First-principles data

- gas-phase reaction [GaMe2(OEt)]2 → 2 GaMe2(OEt): r²SCAN-D4//PBE0-D3(BJ) (remark: not checked against measurements) dissociation enthalpy at 298 K 189.6 kJ/mol
- amorphous form of InGaZnO₄, Ga atom (bonded to 5 O; 3.99 Å from the defect) at an O vacancy holding two H (charge 0; as two H on metals; the missing O was bonded to 1 Ga and 3 Zn; nearest metals Zn at 1.7 Å, Zn at 1.9 Å, Zn at 2.5 Å, Ga at 3.1 Å and In at 3.4 Å): r2SCAN meta-GGA (remark: such values missed their lab check; a learned potential made the glass) quadrupole coupling C_Q of ⁷¹Ga 11.2 MHz, field-gradient asymmetry η 0.80
- dissociation of adsorbed SiH₂ into adsorbed SiH and H on Ni/Si-terminated NiSi(010) (b < a < c setting): harmonic transition-state theory on RPBE//rev-vdW-DF2 (remark: the saddle has no imaginary mode on a rigid slab) log10 of the forward rate constant in s⁻¹ (200 °C) 11.4, log10 of the forward rate constant in s⁻¹ (300 °C) 11.6, log10 of the forward rate constant in s⁻¹ (400 °C) 11.8, log10 of the backward rate constant in s⁻¹ (300 °C, per site at unit coverages) 9.9
- gaseous Ir(cod)Cl, cod: 1,5-cyclooctadiene: ωB97X-D3(BJ) dipole moment 4.66 D